Crystal & System & Functional & Remark & Result \\
\hline
bare rutile TiO2(110) & ordered monolayer of the thiol C7H8S (R-SH → RS* + H*, R = benzyl, H* on a surface anion), 2.61 molecules per nm², 1 per cell & r²SCAN+rVV10 on rev-vdW-DF2 geometries & not checked against measurements; sensitive to the slab's thickness & grafting energy per molecule from the vapour onto the ungrafted surface (favourable when negative) -1.29 eV \\
Al(N(CH$_{3}$)$_{2}$)2(EtCp)_ads → Al(N(CH$_{3}$)$_{2}$)(EtCp)_ads + N(CH$_{3}$)$_{2}$_ads on the Al-terminated NiAl (100) surface & - & RPBE//rev-vdW-DF2 & - & transition-state energy relative to the gas-phase reactant -0.97 eV \\
ZnSe (F-43m) with Na on 6.25% of the Zn sites (1.4×10²¹ cm⁻³) & periodic array of neutral dopants, at the undoped r2SCAN lattice, no spin-orbit coupling & HSE06 on r²SCAN geometries & not checked against measurements & distance of E$_{F}$ below the VB edge (undoped host, equal number of holes, jellium countercharge) 0.238 eV \\
Ge(100)-(2×1), with one F on each dimer atom & etch step (*Ge)2(*GeF)GeF + H2O(g) → (*Ge)2(*GeF)Ge(OH) + HF(g) (H2O replacing F), 1.28 nm² cell & r²SCAN+rVV10 & its k-points omit Γ, so the gap may be too wide & lowest unoccupied energy level of the slab relative to vacuum after the reaction step and removal of any gaseous product -5.58 eV \\